DFT results

Calculations on silicon (space group Fd-3m) substitutionally doped with oxygen to 7.7×10²⁰ atoms/cm³ (1.56 atomic percent) (periodic array of neutral dopants, at the undoped r2SCAN lattice, site symmetry mm2, no spin-orbit coupling) with DFT-r2SCAN (remark: not checked against measurements; other states lie between the host-like edges) yield a calculated change in the band gap on doping (between the host-like band edges) of 0.113 eV.